Compound, Case, Functional, Remark, Result
H* + Ni(CH3)Cl* → CH4* + NiCl* on Al-terminated NiAl(100), -, r2SCAN+rVV10//rev-vdW-DF2, this method puts whole depositions too far uphill, reaction energy (each species adsorbed separately) 0.72 eV
amorphous In2O3, "O atom (bonded to 3 In; to 4 In without the defect; 2.04 Å from the defect) at interstitial H (charge -1; as a hydroxyl; nearest metals In at 2.5 Å, In at 2.6 Å, In at 2.6 Å, In at 2.7 Å and In at 3.0 Å)", LAK on r2SCAN geometries, "such values missed their lab check; a learned potential made the glass; it may ionize in a larger cell; metals trap two of the electrons, and in HSE06 such forms are almost never as stable as charge +1; includes a lasting rearrangement of the glass; the sign means little, as η is near 1", quadrupole coupling C_Q of ¹⁷O -3.90 MHz